First-principles data

We ran DFT (PBEsol) on NbRuCoAl (P4mm) (-1.6% biaxial strain in the (001) plane) and found that its lowest optical phonon at the zone centre (negative if imaginary) is 166.3 cm⁻¹.
We ran SevenNet-l3i5 (machine-learned potential) on rhombohedral LiCu3O2 (R-3m, rhombohedral) and found that its lowest optical phonon at the zone centre (negative if imaginary) is 54.01 cm⁻¹.
We ran MACE-MPA-0 (machine-learned potential) on trigonal Sn2CGe (P3m1, trigonal) and found that its lowest optical phonon at the zone centre (negative if imaginary) is 34.60 cm⁻¹.
When tetragonal AgNaO (P4/mmm, tetragonal) is calculated with DFT (PBEsol), the lowest optical phonon at the zone centre (negative if imaginary) is 65.32 cm⁻¹.
We ran r²SCAN+rVV10 on Pb2SnTiO6 (P4mm) and found that its lowest optical phonon at the zone centre (negative if imaginary) is 37.79 cm⁻¹.
We ran DFT (PBEsol) on tetragonal LiSrGaP2 (I-4m2, tetragonal) (uniaxial [110] strain of +2%) and found that its lowest optical phonon at the zone centre (negative if imaginary) is 70.12 cm⁻¹.
We ran PET-OMAD-S (machine-learned potential) on cubic gallium(III) antimonide (Pa-3, cubic) and found that its lowest optical phonon at the zone centre (negative if imaginary) is 51.12 cm⁻¹.
We ran DFT (LDA) on CuAu-ordered Ga0.5Al0.5As (P-4m2, tetragonal) and found that its lowest optical phonon at the zone centre (negative if imaginary) is 82.29 cm⁻¹.
We ran PW91 on cubic KAgO (F-43m, cubic) and found that its lowest optical phonon at the zone centre (negative if imaginary) is 66.33 cm⁻¹.
We ran DFT (PBE) on orthorhombic TiTa (Cmmm, orthorhombic) (uniaxial [100] strain of +2.4%) and found that its lowest optical phonon at the zone centre (negative if imaginary) is -44.38 cm⁻¹.
When rhombohedral ZrTi3MoN5 (R3m, rhombohedral) is calculated with PET-OMat-S (machine-learned potential), the lowest optical phonon at the zone centre (negative if imaginary) is 109.1 cm⁻¹.
We ran DFT (PBEsol) on cubic ZrCo2 (Fd-3m, cubic) and found that its lowest optical phonon at the zone centre (negative if imaginary) is 106.0 cm⁻¹.
When orthorhombic Nb2MoVO8 (Cmm2, orthorhombic) is calculated with PET-OMat-S (machine-learned potential) (remark: not the ground state; doubtful: it relaxed to a cell whose proportions differ from the given one's by over 8%), the lowest optical phonon at the zone centre (negative if imaginary) is 48.65 cm⁻¹.
When monoclinic HfPtS4 (P2/m, monoclinic) (+2% biaxial strain in (100), no Poisson relaxation) is calculated with PET-OMAD-S+D3(BJ) (machine-learned potential), the lowest optical phonon at the zone centre (negative if imaginary) is -70.80 cm⁻¹.
When orthorhombic titanium monosilicide (Cmmm, orthorhombic) (at 7.5 GPa) is calculated with DFT (PBEsol), the lowest optical phonon at the zone centre (negative if imaginary) is 182.2 cm⁻¹.
We ran GFN1-xTB (tight binding) on hexagonal boron nitride (P-6m2, hexagonal) (uniaxial [11-20] strain of +1%) and found that its lowest optical phonon at the zone centre (negative if imaginary) is 11.39 cm⁻¹.